Simulation summary

Within DFT-LDA, MgMnTe2 (space group P3m1) is found to have a net magnetic moment μ of 1.25 μ_B/atom.